DFT results

formula	symmetry	functional	result
NdTeCl	P4/nmm	hybrid DFT (HSE06)	intrinsic Seebeck coefficient at 600 K -42 uV/K; intrinsic Seebeck coefficient at 900 K -67 uV/K
CaO₃	Aea2	DFT (r2SCAN)	average volume per atom 12.1 Å3/atom